Compound; Symmetry; System; Theory; Remark; Result; observed
Ca2Ni6P5; I4/mmm; pressure: 6 GPa; PBEsol; -; mean atomic volume 12.8 Å^3/atom; -
Ge6Si5C; P3m1; -2.4% biaxial (11-20) strain at constant perpendicular cell length; PBEsol; -; "near-Fermi-level density of states (DOS, window half-width ≈ 0.4 eV) 0.094 states/eV per atom; E_strain 16.58 meV/atom; direction-averaged in-plane stress σip (positive for tension) -5.820 GPa"; -
SnS; Fm-3m; on the lattice of SnSe; PBE; -; bulk elastic modulus 33 GPa; unstrained SnS (gamma): bulk modulus 86 GPa
CrTaO4; I41md; spin polarization neglected; PBE; doubtful: it includes the strain energy of another functional's geometry; energy referenced to the state obtained from a ferromagnetic (FM) initial guess 1546 meV per Cr atom; -
In6PAs2Sb3; P3m1; -; PBEsol; -; "lattice constant a 4.433 angstrom; unit-cell edge length c 21.74 angstrom; calculated density 5.542 g/cm3; average nearest-neighbor distance 2.682 angstrom"; -
ordered Hf0.5Ti0.5O2; P21/c; sheared by +4.5% between the [001] and [010] axes; PBE; -; "reciprocal of the direction-averaged inverse hole effective mass 2.938 m_0; E_strain 12.72 meV/atom; τ 7.710 GPa"; -
CrMnO4; Cmmm; [100] axis strained uniaxially by -0.75%; PBEsol; -; "lattice constant a 6.161 angstrom; b 6.212 angstrom; unit-cell edge length c 2.861 angstrom; calculated density 5.185 g/cm3; average nearest-neighbor distance 1.873 angstrom; distance from oxygen to the closest atom in its first coordination shell 1.871 angstrom"; -
GeSn2N4; I-42d; -; PBE; -; electron effective mass m* 0.09 m_0; -
W2MoS4Se2; -; free-standing 2D crystal, +2% equibiaxial in-plane strain; PBEsol; -; "reciprocal of the direction-averaged inverse hole effective mass 2.367 m_0; E_strain 11.48 meV/atom; mean normal membrane stress (tension positive) 3.133 N/m"; -
RbPb2I5; I4/mcm; +2.25% biaxial strain in the (110) plane; HSE06; -; theoretical minimum direct band gap 2.713 eV; -
NiRu; R-3m; -; PBEsol; -; "near-Fermi-level density of states (DOS, window half-width ≈ 0.2 eV) 1.308 states/eV per atom; mean Fermi velocity ⟨vF⟩ 3.707 10⁵ m/s; direction-averaged ωp 7.555 eV; bare in-plane plasma frequency ωp,ab 7.921 eV; ρ0λ averaged over transport directions 4.603 10⁻¹⁶ Ω m²; product of resistivity and electron mean free path in the ab plane 4.463 10⁻¹⁶ Ω m²"; -
LiH; Fm-3m; -3.6% biaxial strain in the (111) plane, other dimensions held; MACE-MPA-0 (machine-learned potential); -; "E_strain 9.023 meV/atom; direction-averaged in-plane stress σip (positive for tension) -5.693 GPa"; -